crystal	space group	system	functional	remark	result
LiCu2TaS4	P-42m	-	HSE06	doubtful	hole mass (harmonic mean over directions) 0.889 m_e
BeIn2GeN4	I-42m	-	AM05	-	hole mass (harmonic mean over directions) 0.279 m_e
ordered Sr0.75Ca0.25O	Pm-3m	-	LDA (VWN)	-	hole mass (harmonic mean over directions) 0.842 m_e
ZrBrCl	P2_1/m	-	rVV10	doubtful: the gap is so narrow that the bands may be inverted	hole mass (harmonic mean over directions) 0.866 m_e
Cd2BiSbAs2O10	P1	-	mTASK	-	hole mass (harmonic mean over directions) 1.666 m_e
BaAgBiSe3	P2_1/m	-	WC	doubtful	hole mass (harmonic mean over directions) 1.234 m_e
LiBeAs	P6_3mc	-	PBEsol+D3(BJ)	-	hole mass (harmonic mean over directions) 0.224 m_e
HgZn2S2Se	P3m1	-	LDA	-	hole mass (harmonic mean over directions) 0.141 m_e
LuScS2Br2	Pmm2	2D sheet, 1 layer thick	rVV10	-	hole mass (harmonic mean over directions) 0.456 m_e
Te2As2Se	R-3m	-	LAK	doubtful	hole mass (harmonic mean over directions) 0.245 m_e
Mg3Lu2ScN3O3	C2/m	-	r2SCAN	-	hole mass (harmonic mean over directions) 0.312 m_e; shear modulus (Hill average) 137.1 GPa; Young's modulus (Hill average) 326.3 GPa; energy of mixing from MgScNO and MgLuNO in the P4/mmm structure 7.571 meV/atom; Poisson's ratio (Hill average) 0.191; longitudinal speed of sound in a polycrystal 7.287 km/s
ZnHfO3	R3c	-	PBEsol	-	hole mass (harmonic mean over directions) 2.681 m_e
ordered AgGaSe1.75S0.25	P1	-	r2SCAN	-	hole mass (harmonic mean over directions) 0.310 m_e; energy of mixing from AgGaS2 and AgGaSe2 in the Pna21 structure 1.180 meV/atom
Ag2Zn2TeO6	C2/m	-	PBEsol	-	hole mass (harmonic mean over directions) 1.642 m_e; shear modulus (Hill average) 25.04 GPa; Young's modulus (Hill average) 68.10 GPa; Poisson's ratio (Hill average) 0.360; longitudinal speed of sound in a polycrystal 4.300 km/s
ordered Ba0.5Sr0.5Ga2Te4	C222	-	GLLB-SC	doubtful	hole mass (harmonic mean over directions) 0.606 m_e
ordered Cs1.5K0.5AgSb0.5As0.5	Pm	-	PBEsol	-	hole mass (harmonic mean over directions) 1.625 m_e; shear modulus (Hill average) 6.95 GPa; Young's modulus (Hill average) 18.39 GPa; highest zone-centre vibration of the computed cell 217.7 cm⁻¹; energy of mixing from Cs3KAg2Sb2 and Cs3KAg2As2 in the Pm structure -3.164 meV/atom; Poisson's ratio (Hill average) 0.324
Pd2TeSeO6	Cm	-	rVV10	doubtful	hole mass (harmonic mean over directions) 2.350 m_e
W2S3Te	C2/m	sheet, 4 layers	r2SCAN+SOC	-	hole mass (harmonic mean over directions) 0.677 m_e
Cd2SnGeP2As2	C2	-	r2SCAN	-	hole mass (harmonic mean over directions) 0.111 m_e; shear modulus (Hill average) 31.25 GPa; Young's modulus (Hill average) 80.51 GPa; energy of mixing from CdSnPAs and CdGePAs in the I212121 structure 3.524 meV/atom; Poisson's ratio (Hill average) 0.288; longitudinal speed of sound in a polycrystal 4.516 km/s
Sc2AsPO6	R3m	-	WC	-	hole mass (harmonic mean over directions) 4.297 m_e; energy of mixing from ScAsO3 and ScPO3 in the R3m structure 4.173 meV/atom
WMoS3Se	P2/m	sheet, 2 layers	LDA	-	hole mass (harmonic mean over directions) 1.397 m_e
ordered Sn0.25Si0.75AsS	P1	-	vdW-DF2	-	hole mass (harmonic mean over directions) 1.266 m_e
CuAgB2Se4	I-4	-	r2SCAN	doubtful	hole mass (harmonic mean over directions) 0.551 m_e
Ga4GeSb2Te	I-42m	-	r2SCAN	-	hole mass (harmonic mean over directions) 0.074 m_e